{"formula": "magnetite (Fe3O4)", "sg": "Fd-3m", "case": "+3% shear strain between [110] and [001]", "xc": "PBEsol", "magnetic moment [μB/atom]": 0.6, "observed": "unstrained Fe3O4 (Fd-3m): saturation moment per atom 0.586 μB (approximate)"}
{"formula": "sulfuric anhydride", "sg": "No. 14", "case": "+4.5% [001]/[010] shear strain", "xc": "optB88-vdW", "average electron effective mass [m_e]": 1.35}